Computed values

Compound & Symmetry & Case & Theory & Remark & Defect formation energy [eV] \\
\hline
tetragonal V$_{2}$S & P4/nmm & $\mathrm{v_{S}}$ (q = 0) defect, vanadium-rich, 24 atoms/cell & HSE06+D3(BJ) & doubtful: it includes the strain energy of another functional's geometry & 1.47 \\
orthorhombic ordered Sn$_{0.375}$Ge$_{0.25}$Si$_{0.375}$ & Pmm2 & $\mathrm{Cu_{i}}$ (q = 0) defect, 32-site supercell, all Δμ = 0 relative to the elemental phases & MS1 & doubtful: it includes the strain energy of another functional's geometry & 1.54 \\
monoclinic ordered Hf$_{0.5}$Ti$_{0.5}$S$_{2}$ & P2$_{1}$/m & $\mathrm{V_{S}}$ (q = 0) defect (next to 2 Hf and 1 Ti), 36-site supercell, all Δμ = 0 relative to the elemental phases & r2SCAN+D3(BJ) & - & 3.02 \\
Sc3Ni7B2 & C2/m & neutral Sc vacancy (16-fold site), 36-atom cell, from the pure elements & DFT (LDA) & doubtful: it includes the strain energy of another functional's geometry & 2.21 \\
rhombohedral Al$_{3}$In$_{4}$As$_{4}$Sb$_{3}$ & R3m & $\mathrm{V_{As}}$ (q = 0) defect (site 1 of 4), 42-site supercell, all Δμ = 0 relative to the elemental phases & mBEEF & doubtful: it includes the strain energy of another functional's geometry & 2.46 \\
trigonal SnPtPd & P31m & $\mathrm{V_{Sn}}$ (q = 0) defect (next to 3 Pd and 6 Pt), 27-site supercell, all Δμ = 0 relative to the elemental phases & DFT-r2SCAN & - & 2.42 \\
Pt2GaSi & P21/m & neutral Ga interstitial, 32-atom cell, from the pure elements & DFT-PBEsol & - & 2.48 \\
cubic GaCa$_{3}$N & Pm$\bar{3}$m & $\mathrm{V_{N}}$ (q = 0) defect, 35-site supercell, all Δμ = 0 relative to the elemental phases & DFT-HSE06 & doubtful: it includes the strain energy of another functional's geometry & 1.27 \\